Computed values

With r²SCAN, we obtain for Ba4SeS2Te (Pmmm, orthorhombic) (+1.5% strain applied along the [001] axis) a lowest optical phonon frequency at Γ (imaginary shown as negative) of 39.00 cm⁻¹, a mean electronic dielectric constant ε∞ of 4.723 and an orientationally averaged refractive index in the long-wavelength limit of 2.173.
Calculations on CdSnPAs (I212121, orthorhombic) with PET-OMAD-S (machine-learned potential) yield a lowest optical phonon frequency at Γ (imaginary shown as negative) of 51.17 cm⁻¹.